First-principles data

1. CdSnZn₂Te₄ in I4̄: PBEsol lowest optical phonon at the zone centre (negative if imaginary) 25.06 cm⁻¹